3C-silicon carbide, point defect Fe$_\text{Si}$, 3C polytype, charge -1, spin 5/2, about Td symmetry, nucleus: C with 4 Si at 1.87 to 1.89 Å, 4.77 Å from the atom with the most spin, mean of 12 alike
functional: r2SCAN on HSE06 geometries
remark: in a test radical the isotropic part was over 25% off the all-electron value
isotropic ¹³C hyperfine coupling constant: 2.73 MHz
dipolar part of the ¹³C hyperfine interaction, (A∥ − A$_{iso}$)/2: 0.47 MHz